## MgSrK2Sb2 (No. 26)
r2SCAN+rVV10 results
energy above hull: 2 meV/atom
cohesive energy: 2.73 eV/atom
density: 3.60 g/cm³
formation energy with spin-orbit coupling: -0.863 eV/atom

## NH4Fe(SO4)2·2H2O (No. 1)
r2SCAN+U+rVV10 results
effective density of valence states at 300 K: 4e+20 per cm³
distance to the next valence band of its spin: 0.16 eV
distance to the valence top of the other spin: 0.19 eV

## Rh4CoV4 (No. 139)
r2SCAN + spin-orbit coupling results
orbital moments (spins along c, V): -0.004 μB
orbital moments (spins along c, Co): 0.060 μB
orbital moments (spins along c, Rh): 0.008 μB
orbital moments (spins along a, V): -0.009 μB
orbital moments (spins along a, Co): 0.049 μB
orbital moments (spins along a, Rh): 0.004 μB

## Zr2MoGe6 (C222)
DFT-r2SCAN results
interband ε2 (3 eV): 24
interband ε2 (5 eV): 15